At the HSE06@PBE level, the (11-20) face of CaBaS₂ (R-3m) (d_slab = 6.3 Å) shows an electron affinity χ of 1.8 eV.